First-principles data

Formula, Symmetry, Theory, ΔH_f [eV atom⁻¹]
Ba3Zr3O6N2, C2/m, r2SCAN+rVV10, -3.06